Computed values

We ran r2SCAN with HSE06 band edges on KPO$_3$ (space group #14) (remark: only lower bounds) and found that its p type limit above valence band is 1.23 eV. When Ag$_2$GeTeS$_2$ (space group #44) is calculated with r2SCAN+rVV10 with HSE06 band edges, the p type limit above valence band is -0.32 eV and the n type limit below conduction band is -0.01 eV. We ran r2SCAN with HSE06 band edges on calcium tantalum oxide (Ca$_2$Ta$_2$O$_7$) (space group #12) and found that its p type limit above valence band is 1.70 eV. When Ruddlesden-Popper Ba$_2$ZrO$_4$ is calculated with r2SCAN with HSE06 band edges, the p type limit above valence band is 0.81 eV and the n type limit below conduction band is -0.48 eV. When Li$_2$B$_6$O$_9$F$_2$ (space group #9) is calculated with r2SCAN with HSE06 band edges (remark: only lower bounds), the p type limit above valence band is 2.77 eV and the n type limit below conduction band is 2.22 eV. When DyMoO$_4$Cl (space group #12) is calculated with r2SCAN with HSE06 band edges (remark: only lower bounds), the p type limit above valence band is 0.83 eV. When MgSi2B12 (space group Pnma) is calculated with r2SCAN with HSE06 band edges, the p type limit above valence band is 0.07 eV and the n type limit below conduction band is 0.56 eV. When ScAlCO (space group #186) is calculated with r2SCAN with HSE06 band edges, the p type limit above valence band is 0.30 eV and the n type limit below conduction band is -0.58 eV. When magnesium arsenide (MgAs$_2$) (space group #98) is calculated with r2SCAN with HSE06 band edges, the p type limit above valence band is 0.14 eV and the n type limit below conduction band is -0.27 eV. We ran r2SCAN with HSE06 band edges on Zn$_2$Si$_2$SbAs$_3$ (space group #5) and found that its p type limit above valence band is -0.36 eV and its n type limit below conduction band is 0.44 eV. We ran r2SCAN+rVV10 with HSE06 band edges on strontium indium selenide (SrIn$_2$Se$_4$) (space group #70) and found that its p type limit above valence band is 0.19 eV and its n type limit below conduction band is 0.01 eV. When SrSi$_6$N$_8$ (space group #44) is calculated with r2SCAN with HSE06 band edges (remark: only lower bounds), the p type limit above valence band is 0.88 eV and the n type limit below conduction band is 0.15 eV.